B4 Ga2 N3 P3 (space group P3m1) by PET-MAD-S 1.6 (machine-learned potential) (remark: doubtful: the cell is unstable against strain in DFT) -> elastic constant C$_{11}$ 221.2 GPa, elastic constant C$_{12}$ 127.2 GPa, elastic constant C$_{13}$ 4.86 GPa, elastic constant C$_{33}$ 79.44 GPa, elastic constant C$_{44}$ -37.90 GPa
Cs1 Cu2 P1 (space group I4$_1$/amd) by MACE-MPA-0 (machine-learned potential) -> elastic constant C$_{11}$ 40.67 GPa, elastic constant C$_{12}$ 45.21 GPa, elastic constant C$_{13}$ 30.66 GPa, elastic constant C$_{33}$ 32.23 GPa, elastic constant C$_{44}$ -3.18 GPa
Al3 Au1 Cu2 (space group P4/mmm) by EAM (force field) -> elastic constant C$_{11}$ 88.90 GPa, elastic constant C$_{12}$ 102.2 GPa, elastic constant C$_{13}$ 87.50 GPa, elastic constant C$_{33}$ 167.9 GPa, elastic constant C$_{44}$ 34.20 GPa
Cd1 Cu1 O2 (space group I$\bar{4}$2d) by MACE-MPA-0 (machine-learned potential) -> elastic constant C$_{11}$ 103.9 GPa, elastic constant C$_{12}$ 109.8 GPa, elastic constant C$_{13}$ 106.9 GPa, elastic constant C$_{33}$ 133.6 GPa, elastic constant C$_{44}$ 33.76 GPa
Ca1 O4 V2 (space group Fd$\bar{3}$m) by PBEsol (remark: doubtful: the cell is unstable against strain in DFT) -> elastic constant C$_{11}$ 160.4 GPa, elastic constant C$_{12}$ 172.8 GPa, elastic constant C$_{44}$ 38.38 GPa
Cu1 Na2 P1 S4 (space group I$\bar{4}$2m) by MACE-MPA-0 (machine-learned potential) -> elastic constant C$_{11}$ 50.46 GPa, elastic constant C$_{12}$ 32.53 GPa, elastic constant C$_{13}$ 28.82 GPa, elastic constant C$_{33}$ 69.39 GPa, elastic constant C$_{44}$ -7.55 GPa
bcc Pt by AM05 (remark: doubtful: the cell is unstable against strain in DFT) -> elastic constant C$_{11}$ 208.2 GPa, elastic constant C$_{12}$ 316.6 GPa, elastic constant C$_{44}$ 170.6 GPa
Bi2 K2 Na3 Rb1 (space group P3m1) by PET-MAD-S 1.6 (machine-learned potential) -> elastic constant C$_{11}$ 7.96 GPa, elastic constant C$_{12}$ 29.48 GPa, elastic constant C$_{13}$ 2.98 GPa, elastic constant C$_{33}$ 30.54 GPa, elastic constant C$_{44}$ 1.45 GPa
Rb3 Te4 V1 (space group I$\bar{4}$3m), on the lattice of K3VTe4 by PET-OMAD-S (machine-learned potential) -> elastic constant C$_{11}$ 39.60 GPa, elastic constant C$_{12}$ 12.75 GPa, elastic constant C$_{44}$ -0.04 GPa
F6 Ni1 Sr1 (space group R$\bar{3}$) by PET-OMAD-S (machine-learned potential) -> elastic constant C$_{11}$ 32.42 GPa, elastic constant C$_{12}$ 8.77 GPa, elastic constant C$_{13}$ 13.36 GPa, elastic constant C$_{33}$ 39.76 GPa, elastic constant C$_{44}$ 12.45 GPa
Mo3Ru4Zn (space group R-3m) by PET-OMat-S (machine-learned potential) (remark: doubtful: the cell is unstable against strain in DFT) -> elastic constant C$_{11}$ 355.9 GPa, elastic constant C$_{12}$ 235.5 GPa, elastic constant C$_{13}$ 156.8 GPa, elastic constant C$_{33}$ 396.3 GPa, elastic constant C$_{44}$ -14.23 GPa
N2 Y3 (space group R$\bar{3}$m) by HSE06 (remark: doubtful: the cell is unstable against strain in DFT) -> elastic constant C$_{11}$ 221.6 GPa, elastic constant C$_{12}$ 62.19 GPa, elastic constant C$_{13}$ 32.77 GPa, elastic constant C$_{33}$ 205.4 GPa, elastic constant C$_{44}$ -17.42 GPa